Crystal & Space group & Functional & Remark & Result \\
\hline
CaNd2S2F4 & I4/mmm & r²SCAN & 4f levels left out & energy above hull 0.0 meV/atom; density 5.25 g/cm³ \\
MnRhVO$_{6}$ & P$\bar{3}$1c, No. 163 & r2SCAN+U shifted to the HSE06 gap & - & refractive index at 589 nm (across c) 5.03; refractive index at 589 nm (along c) 4.66 \\
K2NaAlH6 & Fm-3m & r²SCAN & - & field gradient Vzz (K) 0.00 ×10²¹ V/m²; field gradient Vzz (Na) 0.00 ×10²¹ V/m²; field gradient Vzz (Al) 0.00 ×10²¹ V/m²; field gradient Vzz (H) 0.65 ×10²¹ V/m²; field gradient's asymmetry (H) 0.00; quadrupole coupling size (H) 0.045 MHz \\
Ba$_{2}$Pt$_{5}$Au$_{5}$ & Pmmm, No. 47 & r²SCAN & - & formation energy -0.56 eV per atom \\
Ca(ClO$_{4}$)$_{2}$·4H$_{2}$O & P$\bar{1}$, No. 2 & r2SCAN+rVV10 & - & volume 10.1 Å³ per atom \\
C$_{16}$H$_{18}$O$_{6}$ & P$\bar{1}$, No. 2 & r2SCAN+rVV10 & - & electrons per atom (filled shells, C 2p) 2.7; band centre from the valence band top (filled shells, C 2p) -5.01 eV; electrons per atom (filled shells, H 1s) 0.7; band centre from the valence band top (filled shells, H 1s) -5.58 eV; electrons per atom (filled shells, O 2p) 4.5; band centre from the valence band top (filled shells, O 2p) -4.39 eV \\
Pd$_{9}$ZnAl$_{2}$ & P4/mmm, No. 123 & r²SCAN & - & permittivity at 633 nm (ε1) -2.3; permittivity at 633 nm (ε2) 30 \\
EuNiIO$_{6}$ & P312, No. 149 & r²SCAN & - & magnetisation 0.81 T; spin polarisation at Fermi level 100 % \\